Within r2SCAN, an O atom (bonded to 2 In and 1 Zn at 1.92 to 2.07 Å) in amorphous InGaZnO4 (defect-free, quenched sample 8) (remark: such values missed their lab check; a learned potential made the glass) is found to have a quadrupole coupling C_Q of ¹⁷O of 5.11 MHz and a field-gradient asymmetry η of 0.54.
Within LAK on r2SCAN geometries, an O atom (bonded to 3 In; 2.71 Å from the defect) at an O vacancy holding one H (charge -1; as H on metal; the missing O was bonded to 2 In and 2 Zn; nearest metals Zn at 1.5 Å, Zn at 2.1 Å, In at 2.5 Å, In at 2.5 Å and In at 2.9 Å) in amorphous oxide with a metal composition of In:Ga:Zn = 2:1:1 (remark: such values missed their lab check; a learned potential made the glass; it may ionize in a larger cell; metals trap two of the electrons, and in HSE06 such forms are almost never as stable as charge +1; includes a lasting rearrangement of the glass) is found to have a quadrupole coupling C_Q of ¹⁷O of 4.84 MHz.